a-Al$_{2}$O$_{3}$ with an OH site density of 7.2 sites/nm², reaction O-H* + MoO2Cl2 → O-MoO2Cl* + HCl at a full inhibitor layer of butyl(dimethylamino)dimethylsilane (bound by SiMe2(nBu)(NMe2) + H* → SiC6H15* + C2H7N; 2.7 per nm²), less one molecule per cell,, in-plane cell area 1.11 nm² by optB88-vdW//r2SCAN+rVV10 (remark: not checked against measurements; one patch of a glass that a learned potential made; the reference layer relaxed to a lower form; the slab has a lower form) → E$_{TS}$ relative to the separated reactants -0.13 eV, activation energy from the adsorbed state 0.85 eV, final-state energy with products adsorbed, relative to reactants at infinite separation -0.65 eV, overall energy change of reaction from isolated reactants to isolated products -0.37 eV
a-SiCN:H (39 at.% H, Si$_{36}$N$_{22}$C$_{28}$H$_{54}$), reaction Si-H + HCl → Si-Cl + H2 of one molecule with one Si-H bond, single site chosen for low TS energy, bond length: 1.5 Å, attacked Si coordination: 1 H + 2 N + 1 C, leaving H coordination: 1 Si by r2SCAN+rVV10 (remark: barely checked against measurements; the glass is a bond-switching model; probably about 0.2 eV too low, to judge by coupled cluster on molecules) → reaction barrier measured from the free molecule and the empty glass 0.56 eV, E$_{TS}$ − E(lowest state of the molecule beside the bond) 0.27 eV